Within r2SCAN, a (001)-oriented Ba8SnO6 surface (I4/mmm) is found to have an adsorption energy of whole CH4 in r2SCAN of -0.09 eV.